Simulation summary

Task: estimate the r2SCAN meta-GGA result for TiRh2Al3 [Pm].
Answer: formation energy per atom -0.70 eV/atom

Q: What does DFT (PBEsol) give for La2Rh [R-3m]?
A: The V/N is 29.4 A^3/atom.

Q: What does SevenNet-0 (machine-learned potential) give for SrAg2S2 [I4/mmm]?
A: The K0 is 57 GPa.

Q: What does r2SCAN+SOC give for TiCuIn [P63/mmc]?
A: The DOS near EF (about ±0.2 eV) is 0.872 states/eV per atom.

Q: What does HSE06 hybrid DFT give for Sr2LaBiO6 [R-3] (in the unit cell of Ca2LaBiO6)?
A: The calculated bandgap energy is 4.15 eV.

Task: estimate the GW (G0W0 from HSE06) result for In2GaAlSb4 [Pm].
Answer: calculated Eg^dir 0.646 eV

Q: What does DFT (PBEsol) give for Ir2Cu2Ni [C2/m] (remark: doubtful: it relaxed to a cell whose proportions differ from the given one's by over 8%)?
A: The transverse sound velocity vt of the polycrystalline aggregate is 2.801 km s⁻¹ and the Debye temperature from elastic constants is 400.7 K.

Q: What does DFT-LDA give for Ga3Al2P2Sb3 [R3m]?
A: The DOS near EF (about ±0.2 eV) is 0.031 states/eV per atom.